At the PBEsol level, B$_{5}$P$_{3}$As$_{2}$ in R3m shows a ΔH$_{f}$ of -0.25 eV per atom.